| crystal | space group | system | functional | remark | result |
|---|---|---|---|---|---|
| (1 1 0) MgRuRhSi surface | F-43m, No. 216 | d_slab = 8.4 Å | BEEF-vdW | - | work function φ 4.48 eV |
| Ag4Al3 | - | (100) slab, ~11 Å thick ({211} of the parent cubic lattice) | HSE | - | work function φ 4.44 eV |
| YFe2BSi | I4mm, No. 107 | - | GGA-PBEsol | doubtful: it relaxed to a cell whose proportions differ from the given one's by over 8% | elastic stiffness coefficient c13 106.2 GPa; elastic stiffness coefficient c33 159.0 GPa; elastic stiffness coefficient c44 115.6 GPa; maximum spin magnetic moment on a single atom 0.698 Bohr magnetons; Poisson's ratio from the Hill-averaged bulk and shear moduli 0.245; isotropic aggregate VP 6.393 km/s |
| PtPd3Te8 | P-3m1, No. 164 | Fe substituting for Pd (Fe(Pd)) (site 2 of 2), 1 in every 9 substituted | r²SCAN | - | substitution energy E_sub 1.28 eV |
| Hf2TaNb3N6 | P3m1, No. 156 | - | r²SCAN+SOC | - | electronic density of states near the Fermi level (within about 0.4 eV) 0.250 states/eV per atom |
| rock-salt MgSe | - | Mn substituting for Mg (Mn(Mg)), 1 in every 27 substituted | SCAN | - | cell spin magnetic moment 5 Bohr magnetons; maximum spin magnetic moment on a single atom 4.446 Bohr magnetons |
| Ti2Pt9In | P4/mmm, No. 123 | vanadium substituting for Ti, 1 in every 4 substituted | r²SCAN | doubtful | cell spin magnetic moment 1.015 Bohr magnetons |
| SnGeSi4N8 | Pm, No. 6 | Al substituting for Si (Al(Si)) (site 3 of 4), 1 in every 8 substituted | HSE | - | calculated widest gap in the density of states around EF 3.433 eV; calculated energy gap between occupied and unoccupied states 0.000 eV; cell spin magnetic moment 0.998 Bohr magnetons; maximum spin magnetic moment on a single atom 0.283 Bohr magnetons |
| YAu2In | - | (110) film, about 7 Å thick | HSE | - | electronic density of states near the Fermi level (within about 0.2 eV) 0.378 states/eV per atom |
| Fe3Pt2Pd | - | (101) slab, film thickness ca. 10 Å, Miller indices {301} in the underlying tetragonal lattice, Ag substitution at the outermost Pt positions | r²SCAN | - | total magnetic moment per atom 1.73 μ_B/atom |
| Mg3Cd2Zn3O8 | P3m1, No. 156 | neutral Zn-on-Cd antisite defect (Zn(Cd)) (site 1 of 2), 64 atoms per supercell, pure elements as reference | r²SCAN | - | formation energy -1.14 eV |
| (1 0 0) AgGa2AsSe2 surface | I-4m2, No. 119 | d_slab = 6.0 Å | GGA-PBEsol | - | surface energy σ 0.52 J/m2 |
| (0 1 0) CaMnF6 surface | C2/m, No. 12 | d_slab = 11.4 Å | PBEsol+DMFT | - | largest lasting magnetic moment of any d shell in the paramagnetic regime 2.940 Bohr magnetons; largest instantaneous d-electron local moment 3.098 Bohr magnetons |
| orthorhombic BeSiN2 | Pna21, No. 33 | Mn substituting for Si (Mn(Si)), 1 in every 8 substituted | GGA-PBEsol | doubtful: the cell isn't fully relaxed | cell spin magnetic moment 3 Bohr magnetons; maximum spin magnetic moment on a single atom 2.330 Bohr magnetons |
| CsVS2 | C2/c, No. 15 | - | LDA | - | electronic density of states near the Fermi level (within about 0.2 eV) 0.617 states/eV per atom; maximum spin magnetic moment on a single atom 0.390 Bohr magnetons |
| CaInAlS4 | Cmcm | - | rev-vdW-DF2 | - | calculated widest gap in the density of states around EF 1.395 eV; calculated energy gap between occupied and unoccupied states 1.395 eV |